{"compound": "F/Si(100)-(2×1) with F-Si-Si-F dimers", "system": "etch step (*Si)2(*SiF)SiF + HCl(g) → (*Si)2SiClF + *SiHF (HCl breaking the Si-Si dimer bond), in-plane cell area of 1.18 nm²", "method": "rev-vdW-DF2//r2SCAN+rVV10", "remark": "r2SCAN+rVV10 missed its lab check on barriers", "activation energy from the adsorbed state [eV]": 1.25, "transition-state energy relative to the separated reactants [eV]": 1.06, "ΔE‡_rev [eV]": 2.12, "overall energy barrier (largest rise from any state to a later one) [eV]": 1.25}
{"compound": "a-SiO2 (4.1 OH/nm²)", "system": "etch step (*O)2Si(OH)2 + H2O(g) → (*O)Si(OH)3 + *OH (H2O breaking the Si-O back bond; once the site has reacted with 1 H2O), four-coordinate Si site, Si-O = 1.62/1.63/1.63/1.64 Å in the initial state, 1.63 Å bond dissociates, 1.45 nm² periodic cell", "method": "r2SCAN+rVV10", "remark": "this method missed its lab check on barriers; a higher saddle may lie on the way; one patch of a glass that a learned potential made; one site of one small amorphous model; the surface is metastable, as it has a lower form", "activation energy from the adsorbed state [eV]": 1.77, "transition-state energy relative to the separated reactants [eV]": 0.98, "ΔE‡_rev [eV]": 1.43}